compound; symmetry; functional; mean Bader basin volume (Ca) [Å³]; mean Bader basin volume (La) [Å³]; mean Bader basin volume (Ni) [Å³]; mean Bader basin volume (Al) [Å³]
CaLaNi2Al4; Amm2, no. 38; r²SCAN; 14.6; 23.7; 27.4; 15.4